DFT results

Formula & Space group & Functional & Electron mass (at 22° from [1−11]) [m_e] & Electron mass (at 20° from the normal to the bc plane) [m_e] & Electron mass (at 9° from [011]) [m_e] \\
\hline
H3S2 & P1 & r2SCAN+rVV10 & 0.29 & 2.2 & 5.7 \\